DFT results

compound	symmetry	case	functional	result
BaCa₂Te₃	Cmcm	-	PBE	heat of formation -1.53 eV per atom
Sr₅Gd₂Se₄S₄	Cmmm	-	PBE	heat of formation -2.05 eV per atom
ZnNi₂F₉	P1	-	r2SCAN+U	net magnetization 0.08 μB per atom
CsGaH4	Pnma	-	r2SCAN	calculated VBM–CBM gap 5.47 eV
Ce3Au4Si4	Immm	-	r2SCAN	cell volume per atom 21.0 Å³/atom
K3RhO3	P-1	-	r2SCAN	net magnetization 0.00 μB per atom
CrRe3B2	Fmm2	-	r2SCAN	ρ 15.85 g/cm^3; ΔE vs. competing phases 41 meV per atom; crystal binding energy relative to isolated atoms 6.67 eV per atom; Fermi-level density of states 0.50 per eV per atom
HfZrO₂S₂	R3̄m	-	G₀W₀@r2SCAN	smallest direct energy gap from single-shot GW with r²SCAN orbitals and eigenvalues 3.02 eV; lowest direct bandgap relative to the fundamental bandgap (one-shot GW from r2SCAN) 0.54 eV
Na₃FeF₆ (trisodium hexafluoroferrate)	Fm3̄m	-	r2SCAN+U	ρ 2.96 g/cm^3; ΔE vs. competing phases 98 meV per atom
Mn₃FeB₄	Pm	-	r2SCAN	net magnetization 1.03 μB per atom
KIr4ZnGaP2	P4/mmm	no spin	r2SCAN	cell volume per atom 17.4 Å³/atom
Cs₄PtCl₂	I4/mmm	-	r2SCAN+rVV10	cell volume per atom 38.6 Å³/atom
Ho5In3	I4/mcm	-	r2SCAN with the coupling to phonons	linear specific heat coefficient at the r2SCAN level 19.11 mJ/(mol K²)
NaLiGeO₃	C2	-	PBE	cell volume per atom 13.0 Å³/atom
TlAuF₂	I4/mcm	-	HSE06	heat of formation -1.16 eV per atom
La₂ZnAs₄	I4̄m2	-	r2SCAN	ρ 6.38 g/cm^3; ΔE vs. competing phases 66 meV per atom; crystal binding energy relative to isolated atoms 4.05 eV per atom; Fermi-level density of states 0.31 per eV per atom
beta-sodium ferrite	-	transition: Néel	r2SCAN linear response	molecular-field Néel point from a linear-response calculation 1522 K; Weiss temperature from linear-response exchange parameters -1442 K; spin-wave bandwidth (linear response) 173 meV; spin-wave velocity (linear response) 51.9 km/s
K₄CaMo₂S₆	C2	-	r2SCAN	calculated VBM–CBM gap 1.49 eV
LiGd₂Al	Fm3̄m	-	r2SCAN	net magnetization 0.00 μB per atom
MoTc₄N₃	P6̄m2	-	PBEsol, from the elastic constants	polycrystalline longitudinal sound velocity 7.78 km/s; polycrystalline transverse sound velocity 4.28 km/s; elastic Debye temperature 643 K
Cs₂HgZnF₆	P6̄m2	-	DD-r2SCANH with spin-orbit coupling	calculated VBM–CBM gap 6.90 eV
CaMnO₂	R3̄m	-	r2SCAN	heat of formation -2.52 eV per atom
Y2FeIr3	R-3m	-	r2SCAN	net magnetization 0.00 μB per atom
MnV4O5	P-1	-	r2SCAN+U	cell volume per atom 10.2 Å³/atom
Cs₂V₂HF₅	Amm2	-	HSE06	cell volume per atom 18.8 Å³/atom
Ge₅F₁₂	P2₁/c	-	r2SCAN+rVV10	K_0 20 GPa
BaLaTl₂	Fm3̄m	-	r2SCAN+rVV10	heat of formation -0.47 eV per atom
HfMn6Ge6	Immm	-	r2SCAN	cell volume per atom 14.1 Å³/atom
Lu₂CdS₄ thiospinel	-	-	r2SCAN	heat of formation -1.92 eV per atom
TlSr2Ta3O11	P63/m	-	HSE06	cell volume per atom 12.7 Å³/atom
Cs2BeMn2Se4	P42/nnm	-	r2SCAN	heat of formation -1.17 eV per atom
Mn2CrI6	Pnnm	-	r2SCAN+U+rVV10	heat of formation -0.69 eV per atom